First-principles data

interstitial H at the Σ3 (112)[1-10] symmetric tilt grain boundary in diamond-cubic Si, most stable site, charge 0, one solute atom per 1.45 nm² / r²SCAN / shortest H–Si interatomic distance involving the solute 1.51 Å / Bader charge on the H solute atom -0.67 e / Hirshfeld magnetic moment of the H solute 0.01 Bohr magnetons / atomic volume of the H solute (Voronoi) 21.1 Å3